Simulation summary

Calculations on an ordered monolayer of the thiol C11H24S (R-SH → RS* + ½ H2, R = undecyl) on unmodified iridium (111) (Γ = 3.93 molecules nm⁻², 1/cell) with BEEF-vdW on rev-vdW-DF2 geometries (remark: this kind of calculation missed its lab check; such changes were mostly too negative) yield a work function difference (coated minus uncoated) of -1.80 eV.
Calculations on an O atom (bonded to 3 Ga; 3.66 Å from the defect) at interstitial H (charge -1; as a hydroxyl; nearest metals Ga at 2.4 Å, Ga at 2.7 Å, In at 2.8 Å, In at 3.0 Å and Ga at 3.1 Å) in amorphous In-Ga-Zn oxide (In:Ga:Zn = 1:4:1) with r2SCAN (remark: not checked against measurements; a learned potential made the glass; metals trap two of the electrons, and in HSE06 such forms are almost never as stable as charge +1; without the cell's charged background, about 0.2 eV higher per unit of positive charge; with the core hole its sign may differ) yield an O 1s BE shift (initial state only) vs. mean O BE of the defect-free film of -0.21 eV and an initial-state O 1s core-level shift (CLS) from the same atom's binding energy in the pristine structure of 0.15 eV.
Calculations on Al on Zr's site next to W on Hf's site in HfZrO4 [Pc] (polar orthorhombic phase, Hf and Zr in alternate (001) planes, charge -1, spin 1, about C1 symmetry, nucleus: O with 1 W at 2.03 Å, 1 Hf at 2.12 Å and 1 Zr at 2.16 Å, 2.03 Å from the atom with the most spin) with HSE06 yield a ¹⁷O principal hyperfine coupling constant (smallest in magnitude) of 0.87 MHz, a principal component of A(¹⁷O) with the second-largest magnitude of -1.50 MHz, a ¹⁷O principal hyperfine coupling constant (largest in magnitude) of 6.94 MHz and a core spin-polarisation contribution to A<sub>iso</sub>(¹⁷O) of 1.93 MHz.
Calculations on the gas-phase dissociative ionization e⁻ + Mo(CO)5(py) → Mo(CO)4(py) + CO⁺ + 2 e⁻ (py: pyridine) with ωB97M-V//ωB97X-D3(BJ) (remark: not checked against measurements) yield a thermodynamic energy threshold E<sub>thr</sub> at 0 K of 15.68 eV.
Calculations on the gas-phase protolysis Hf(N(CH3)2)3Cp + HCOOH → Hf(N(CH3)2)3(HCOO) + CpH with r2SCAN-D4//ωB97X-D3(BJ) (remark: the same calculation in ωB97M-V missed its lab check on transition metals' reaction enthalpies) yield an enthalpy of reaction at 298 K of -31.7 kJ/mol.
With RPBE//r2SCAN+rVV10, we obtain for the etch step (*O)SiF3 + HCl(g) + NH3(g) → *OH + NH3(g) + SiClF3(g) (HCl breaking the last Si-O back bond, with NH3 as the proton's relay; once the site has reacted with 2 HF) on α-cristobalite SiO2(101) with 4.9 single silanols per nm² (1.63 nm² cell) (remark: r2SCAN+rVV10 missed its lab check on barriers; a better way to the gas may need less; a higher saddle may lie on the way; a proton is already shared or passed in the adsorbed state; the saddle covers only a later part of the step) an overall reaction barrier, taken as the greatest climb from any state to a later one on the energy profile including desorption of 1.88 eV.
With harmonic transition-state theory on optB88-vdW//rev-vdW-DF2, we obtain for the reaction Ru(cymene)(chd)* + O* → Ru(chd)* + cyclo[C(CH(CH3)2)CHCHC(CH3)(O)CHCH]* on Ru(10-11) (chd: 1,3-cyclohexadiene, cymene: p-cymene) (remark: the same calculation in rev-vdW-DF2 missed its lab check on barriers; the path may rise further; only an estimate, as no saddle converged) a log10 of the forward rate constant in site⁻¹ s⁻¹ at 200 °C and unit coverages of -3.7, a log10 of the forward rate constant in site⁻¹ s⁻¹ at 300 °C and unit coverages of -0.8 and a log10 of the forward rate constant in site⁻¹ s⁻¹ at 400 °C and unit coverages of 1.3.
With r2SCAN, we obtain for Zn<sub>2</sub>SnO<sub>4</sub> (P<sub>4122</sub>):Hf_Zn 6.25%, 1.5×10²¹ cm⁻³ (charge-neutral periodic doping, site bonded to 6 oxygen atoms, cell fixed to the undoped r2SCAN lattice, dopant site symmetry 2, no spin-orbit interaction) (remark: not checked against measurements; another form is close in energy, and other methods may prefer it) an E<sub>F</sub> relative to the CB edge (undoped host, rigid bands, equal number of added electrons) of 1.912 eV and a density of states at the Fermi energy for a rigid-band model of the pristine host with equal electron density of 3.6e+21 per eV per cm³.
Calculations on an N atom (in C12H29N3Ta; bonded to 2 C and Ta) of the adsorbed product of the step O-H* + Ta(NtBu)(NEt2)3 → O-Ta(NtBu)(NEt2)2* + HNEt2 on hydroxylated m-ZrO<sub>2</sub>(001) at a bridging OH coverage of 7.5 nm⁻² (surface concentration Γ = 0.93 nm⁻²) with PBEsol ΔSCF on r2SCAN+rVV10 geometries (remark: not checked against measurements; the product may have lower forms) yield a N 1s core-level shift relative to N bonded to 2 C and Ta in gas-phase Ta(NtBu)(NEt2)3 of -0.40 eV.
With RPBE//rev-vdW-DF2, we obtain for SiH<sub>3</sub>SiH<sub>2</sub>SiH<sub>2</sub> adsorbed on a silicon-terminated Mo<sub>3</sub>Si(110) slab precovered with 7.4 bromine atoms per nm² (in-plane cell area 1.35 nm²) (remark: the same calculation in rev-vdW-DF2 missed its lab check on clean surfaces; an adsorbate has partly split) a shift in adsorption energy vs. the clean surface (positive if weaker) of 2.39 eV.
With r2SCAN + T-matrix and Boltzmann transport, we obtain for the Ga<sub>Sn</sub> defect in rutile SnO<sub>2</sub> (+1 charge state, excluding phonon scattering by free carriers, isotropic average) (remark: this method missed its lab check on dopants that give free carriers; the defect's scattering is probably a little low) a defect density required to reduce the lattice thermal conductivity by 10% at 300 K of 1.7e+19 cm^-3 and a defect density required to reduce the lattice thermal conductivity by 50% at 300 K of 2.5e+20 cm^-3.
With HSE06, we obtain for the Se<sub>O</sub> defect in bixbyite In<sub>2</sub>O<sub>3</sub> [Ia-3, cubic] (net magnetization 1 μB (q = +3), 0 μB (q = +2), metastable geometry for q = +3) (remark: it has rearranged away from the named sites; one charge is never the lowest (negative U); the host itself traps this carrier about as well) a trap level E<sub>t</sub> − E<sub>v</sub> (3+/2+) of 0.02 eV and a trap depth E<sub>c</sub> − E<sub>t</sub> (3+/2+) of 2.58 eV.